{"compound": "bare InAs(110)", "system": "etch step *AsH2 + *AsH → *As + AsH3(g) (AsH3 forming from AsH2 and a neighbouring AsH; once the site has reacted with 3 HBr), 1.57 nm² cell", "method": "ωB97M-V//r2SCAN+rVV10", "remark": "not checked against measurements; a better way to the gas may need less; includes a rearrangement after desorption", "E_des of the gaseous product [eV]": -0.09}
{"compound": "gaseous GaH2(SMe)", "system": "name: dihydrido(methanethiolato)gallium", "method": "G0W0@ωB97X-D3(BJ)//ωB97X-D3(BJ)", "BE of occupied level 1 (levels counted from the highest, degeneracies grouped) [eV]": 9.4}
{"compound": "wurtzite GaN", "space_group": "P63mc", "system": "Al on Ga's site next to Fe on Ga's site, charge 0, spin 5/2, about C1 symmetry, nucleus: N with 3 Ga at 1.95 Å and 1 Fe at 1.97 Å, 1.97 Å from the atom with the most spin", "method": "DFT-HSE06", "principal component of A(¹⁴N) with the smallest absolute value [MHz]": 4.13, "¹⁴N HFC principal value A_ii (second largest in magnitude) [MHz]": 4.14, "largest-magnitude principal value of the ¹⁴N hyperfine tensor [MHz]": 7.04, "core polarisation term of the ¹⁴N isotropic HFCC [MHz]": -1.51}
{"compound": "2H-WS2", "space_group": "P63/mmc", "system": "C on S's site, net spin 0 μB at charge 0 and 1 μB at charge -1", "method": "DFT-HSE06", "remark": "such barriers missed their lab check, and real ones can be far lower", "Marcus barrier for electron capture in charge state 0 [eV]": 2.14, "Marcus hole-capture barrier, q = -1 [eV]": 0.43}
{"compound": "ZnSe (zinc(II) selenide)", "space_group": "F-43m, cubic", "system": "Cu_Zn at the Se core of the 30° Shockley partial dislocation, Burgers vector 1/6⟨112⟩ on the (111) glide plane, line ∥ ⟨110⟩, lowest core energy found, defect spacing 16.0 Å along the line", "method": "HSE06 on r2SCAN geometries", "remark": "the same calculation in r2SCAN missed its lab check in Si; the core shifts or is rebuilt, so it depends on the defects' spacing; includes the potential of a charged line, which depends on the cell", "segregation energy to the dislocation for charge state -1, sign chosen so that positive means attraction [eV]": -0.23}
{"compound": "reaction SiH3CH3* → SiH2CH3* + H* on Si-terminated CoSi2(111) precovered with 2.7 Me-amd per nm²", "system": "1.49 nm² cell, Me-amd: N,N'-dimethylacetamidinate", "method": "r2SCAN+rVV10//rev-vdW-DF2", "remark": "the same calculation in rev-vdW-DF2 missed its lab check on clean surfaces' barriers; an adsorbed state may be short-lived; the layer rearranges into a lower form than its reference; the layer has a lower arrangement that the search missed; counts from the reactant's rearranged layer; the top may be too high, as its layer is in a higher form than the reactant's", "reverse barrier referenced to the products adsorbed separately [eV]": 1.54}
{"compound": "indium gallium oxide (amorphous, 1 In per 1 Ga)", "system": "O atom (bonded to 3 In and 1 Ga; 2.79 Å from the defect) at interstitial H (charge -1; as a hydroxyl; nearest metals Ga at 2.4 Å, In at 2.5 Å, In at 2.6 Å, Ga at 3.1 Å and In at 3.2 Å)", "method": "HSE06 on r2SCAN geometries", "remark": "such values missed their lab check; a learned potential made the glass; metals trap two of the electrons, and in HSE06 such forms are almost never as stable as charge +1; includes a lasting rearrangement of the glass", "¹⁷O C_Q [MHz]": 2.69}
{"compound": "elementary step MoOF4* → MoOF3* + F* on Zn-covered Mo(110) with 14.3 preadsorbed Zn atoms per nm²", "system": "lateral cell area: 1.12 nm²", "method": "optB88-vdW//rev-vdW-DF2", "remark": "the same calculation in rev-vdW-DF2 missed its lab check on clean surfaces' barriers; DFT didn't follow the whole path", "forward activation barrier from the adsorbed reactant [eV]": 0.67, "saddle-point energy with respect to the gaseous reactant [eV]": -0.73}
{"compound": "the aqueous oxidation of the Ge-Si bond of Ge(OH)F2-SiH3 (a cluster model of SiGe) by H2O2", "system": "3 further explicit waters, etchant at 1 mol/L, multistep oxidation", "method": "ωB97M-V/SMD//B3LYP-D4", "remark": "this method missed its lab check", "free energy of the pre-reaction complex with respect to the isolated reactants at 25 °C [kJ/mol]": 17.7, "Gibbs energy of the first intermediate relative to the separated reactants (with the bond broken and nothing in its place, 25 °C) [kJ/mol]": -29.7, "relative Gibbs free energy of intermediate 2 at 25 °C (bond broken and not replaced, separated reactants = 0) [kJ/mol]": -46.0, "Gibbs energy of the third transition state relative to the separated reactants (Si-O forms, Si-O breaks and 2 H transfers, 25 °C) [kJ/mol]": 19.4, "Gibbs free energy of INT3 relative to the free reactants at 25 °C (bond broken, nothing put in its place) [kJ/mol]": -37.6, "Gibbs energy ΔG of the 2-fold H-transfer transition state TS4 referenced to the separate reactants at 25 °C [kJ/mol]": -32.6}
{"compound": "reaction TiCpCl3* → Ti(cyclo[CCHCHCHCH])Cl3* + H* on Al-terminated γ-TiAl(110) precovered with 7.3 CH3 per nm²", "system": "lateral cell area: 1.37 nm²", "method": "harmonic transition-state theory on optB88-vdW//rev-vdW-DF2", "remark": "the same calculation in rev-vdW-DF2 missed its lab check on clean surfaces' barriers; the barrier may be too high, as the path starts above the reactants' lowest state; the surface itself rearranges; counts from the reactant's rearranged layer; the top may be too high, as its layer is in a higher form than the reactant's; a lower path, on which other bonds change too, may exist; may be too fast, as any rise to the separated fragments isn't counted", "log10 of the probability of reaction per impinging gas molecule at 300 °C, provided the layer does not block it": -18.9}
{"compound": "V_Si(H)_2 defect near the interface of a SiO2 overlayer on Si-strained Si0.75Ge0.25(001)", "system": "3.5 Å from interface 1 on the Si0.75Ge0.25 side", "method": "HISS", "remark": "one site in one model; a nearby site is lower; a lower state of another sort isn't counted; not checked against measurements", "total binding energy with respect to 2 isolated H atoms (positive = stable), with the charge state held at -2 [eV]": 6.05, "E_b(2 H), free-atom reference, positive if bound, E_F at E_C(Si0.75Ge0.25) [eV]": 6.18}
{"compound": "amorphous oxide with a metal composition of In:Ga:Zn = 2:3:1", "system": "In atom (bonded to 5 O; to 6 O without the defect; 2.50 Å from the defect) at an O vacancy holding one H (charge +1; as H on metal; the missing O was bonded to 2 In and 2 Ga; nearest metals In at 2.1 Å, Ga at 2.2 Å, Ga at 2.4 Å, In at 2.5 Å and Zn at 2.9 Å)", "method": "DFT-r2SCAN", "remark": "such values missed their lab check, which had only other elements; a learned potential made the glass", "¹¹⁵In C_Q [MHz]": -256, "η (EFG)": 0.64}
{"compound": "first TS of Ga-N cleavage (GaN cluster model Ga(NH2)2(NH3)-NHGa(NH2)2(NH3), etchant HF with H3O⁺, aqueous)", "system": "3 further explicit waters, etchant at 1 mol/L, its parts already together, a path on which the metal first binds the new group; at this point: Ga-F forms", "method": "B3LYP-D4/C-PCM", "Ga–N(leaving group) distance [Å]": 1.991, "imaginary frequency (absolute value) [cm⁻¹]": 100, "r(Ga–F, forming) [Å]": 2.793, "angle θ between the incipient bond and the bond to the leaving group (LG) [deg]": 81}
{"compound": "indium zinc oxide (amorphous, 1 In per 1 Zn)", "system": "Zn atom (bonded to 4 O; 2.43 Å from the defect) at an O vacancy with one H 2.3 Å away (charge -1; as H on metal; the missing O was bonded to 1 In and 3 Zn; the metals nearest to the vacant site are In at 1.5 Å, Zn at 1.7 Å, Zn at 1.9 Å, Zn at 2.4 Å and Zn at 3.4 Å)", "method": "DFT-r2SCAN", "remark": "such values missed their lab check; a learned potential made the glass; it may ionize in a larger cell; metals trap two of the electrons, and in HSE06 such forms are almost never as stable as charge +1", "zinc-67 quadrupolar coupling C_Q [MHz]": 17.3, "η (EFG)": 0.87}
{"compound": "one Ga atom on free-standing monolayer 1H-MoS2 with O in place of both S atoms of one column", "method": "HSE06+rVV10 on r2SCAN+rVV10 geometries", "remark": "the same calculation in r2SCAN+rVV10 missed its lab check", "adsorption energy at the most stable site, relative to the isolated atom (positive = bound) [eV]": 1.98, "energy at the penetration transition state, referenced to the free atom [eV]": 2.60, "energy of the lowest-energy site referenced to the adatom on the pristine sheet [eV]": -0.47, "energy of the penetration transition state referenced to the adatom on the pristine sheet [eV]": 4.11}
{"compound": "initially bare TiN(100), after 5.6 exchanges per nm² of N for O", "system": "one impact of a neutral 25 eV Ar atom, θ = 0°, impact parameters 1.02 Å to the topmost O and 1.35 Å to Ti 0.2 Å below the top, T = 0 K, depth z positive into the slab from the highest host atom, z < 0 above it", "method": "r2SCAN molecular dynamics", "remark": "one trajectory, not a mean", "distance from the impinging particle to its closest neighbor after 1.2 fs of simulation time [Å]": 3.99, "distance from the impinging particle to its closest neighbor after 7.1 fs of simulation time [Å]": 3.36, "distance from the impinging particle to its closest neighbor after 13 fs of simulation time [Å]": 2.75, "distance from the impinging particle to its closest neighbor after 18.9 fs of simulation time [Å]": 2.19, "distance from the impinging particle to its closest neighbor after 26.3 fs of simulation time [Å]": 1.78, "distance from the impinging particle to its closest neighbor after 31.9 fs of simulation time [Å]": 1.75}
{"compound": "Ge (germanium)", "system": "Pt_{Ge} defect, at the measured lattice, charge +1, spin 1/2, about C3v symmetry, nucleus: Ge with 1 Pt at 2.41 Å and 3 Ge at 2.44 to 2.48 Å, 2.41 Å from the atom with the most spin, mean of 3 alike", "method": "DD-PBE0 on HSE06 geometries", "remark": "sensitive to the k-mesh; rough, as it's sensitive to the k-mesh; the isotropic part lacks core polarization", "⁷³Ge isotropic HF parameter a [MHz]": -4.41, "b(⁷³Ge) (hyperfine tensor with A∥ = a + 2b) [MHz]": -1.23}
{"compound": "c-[C(CHCH2)CH(O)CHCHCH]* + O* → c-[C(CHCH)CH(O)CHCHCH]* + OH* on Rh(100)", "method": "r2SCAN+rVV10//rev-vdW-DF2", "remark": "not checked against measurements", "reaction energy relative to isolated adsorbed species, without coadsorbate interactions [eV]": -0.10}
{"compound": "CH2 on CH3-covered, Si-terminated TaSi2(10-12) (CH3 coverage 7.9 nm⁻²)", "system": "lateral cell area: 1.53 nm²", "method": "rev-vdW-DF2", "remark": "the surface itself rearranges; an adsorbed state may be short-lived; the layer has a lower arrangement that the search missed", "smallest bond length between C of the adsorbate and Si of the surface [Å]": 1.90, "smallest bond length between C of the adsorbate and Ta of the surface [Å]": 2.49, "smallest bond length between H of the adsorbate and Ta of the surface [Å]": 2.08, "longest C-H bond length in the adsorbate [Å]": 1.16}
{"compound": "Si (elemental silicon)", "system": "N_{Si}-O_{i} complex, net spin moment: 1 μB for charge 0, 0 μB for charge -1", "method": "HISS + one-dimensional multiphonon theory with HSE06 coupling", "remark": "from an extrapolated curve; other routes probably dominate; such values missed their lab check badly, and real capture can be far faster", "σ_p (direct multiphonon, 300 K, q = -1) [cm²]": 5.5e-22}
{"compound": "gallium zinc oxide (amorphous, 5 Ga per 1 Zn)", "system": "Ga atom (with a share of the trapped electrons; neighbours O at 1.81, 1.98 and 2.02 Å; nearest metal Ga at 2.32 Å; 2.51 Å from the defect) at an O vacancy holding one H (charge -1; as H on metal; the missing O was bonded to 3 Ga; nearest metals Ga at 1.8 Å, Ga at 1.8 Å, Ga at 2.5 Å, Ga at 3.4 Å and Ga at 3.7 Å)", "method": "DFT-r2SCAN", "remark": "not checked against measurements; a learned potential made the glass; metals trap two of the electrons; without the cell's charged background, about 0.2 eV higher per unit of positive charge; with the core hole its sign may differ", "initial-state ΔBE(Ga 1s) vs. the Ga mean in the defect-free film [eV]": -0.25, "ΔE_B(Ga 1s, initial state) with respect to the same site in the defect-free cell [eV]": -0.37}
{"compound": "AlAs", "space_group": "F-43m", "system": "under a constant hydrostatic tension of 2 GPa, in shear on (111) along [11-2], other stresses relaxed, stress and strain counted from the hydrostatic state", "method": "DFT-r2SCAN", "minimum Al–As distance at maximum stress among atoms that are neighbors in the unstrained crystal [Å]": 2.46, "longest Al-As distance at maximum stress among pairs that are neighbours in the undeformed lattice [Å]": 2.58}
{"compound": "α-aluminium oxide", "system": "Ga_{Al}-Cu_{i} complex, charge 0, spin 1/2, about C3 symmetry, nucleus: Cu with 1 Ga at 2.10 Å, 6 O at 2.12 to 2.17 Å and 1 Al at 2.28 Å, part of the defect, 2.1 Å from the atom with the most spin", "method": "DFT-HSE06", "remark": "not checked against measurements; this charge is never the stable one", "nuclear quadrupole coupling constant e²qQ/h of ⁶³Cu [MHz]": -7.57, "quadrupole asymmetry parameter": 0.00}
{"compound": "gallium zinc oxide (amorphous, 1 Ga per 1 Zn)", "system": "O atom (bonded to 1 Ga and 3 Zn at 1.87 to 2.23 Å), non-defective cell, melt-quench realization 3", "method": "HSE06 on r2SCAN geometries", "remark": "such values missed their lab check; a learned potential made the glass", "¹⁷O C_Q [MHz]": -2.57}